formula	symmetry	system	functional	remark	surface energy [J/m²]
(110) Ga2Zr2Sc surface	P4/mbm	-	r2SCAN	-	1.89
(120) ordered Ga0.2Al0.8Sb surface	I-4	-	r2SCAN+rVV10	-	0.75
MoN2	P-6m2	(10-12) surface	r2SCAN	may be polar	2.49
(01-12) AlMn3V2 surface	P-3m1	-	r2SCAN	-	2.12
(101) ordered Mg0.5Hg0.5GeP2 surface	I-4	-	r2SCAN+rVV10	-	0.87
(10-10) 2H-AlN surface	-	-	r2SCAN+rVV10	-	2.62
(112) CdPd3Zr2 surface	P4mm	-	r2SCAN	-	1.67
(111) double perovskite WCaSr2O6 surface	P2_1/c	-	r2SCAN+rVV10	-	1.36
(100) A15 PtV3 surface	Pm-3n	-	r2SCAN	-	2.75
(110) Cu4Y5La surface	P4/m	-	r2SCAN	-	1.08
(201) ordered Ag2Se2.5S0.5 surface	Pmmn	-	r2SCAN	-	0.25
(001) AcCN2Cl surface	P2_1/m	-	r2SCAN	-	0.46
(10-10) Bi3YSe6 surface	R-3	-	r2SCAN+rVV10	-	0.43
(012) Al4CoNd surface	Pmma	without spin polarization	r2SCAN	-	1.46
LaSnO	P4/nmm	(100) surface	r2SCAN	-	0.74
(100) orthorhombic perovskite HfCdO3 surface	-	-	r2SCAN	-	1.33
RbIr4Sb12	Im-3	(310) surface	r2SCAN	-	0.87
(013) RhTiAs surface	Pnma	-	PBEsol	-	1.91
(110) Cu2SrSb2 surface	P4/nmm	-	r2SCAN+rVV10	-	0.81
Hf2Zn3	Cmcm	(010) surface	r2SCAN	-	1.79
HgZnTeS	R3m	(02-21) surface	r2SCAN	-	0.38
(114) ZrPbO4 surface	I4_1/a	-	r2SCAN	-	1.03
(100) InTh3 surface	Pm-3m	-	r2SCAN+rVV10	-	1.42
LiCuO	I4/mmm	(110) surface	r2SCAN+U	-	0.46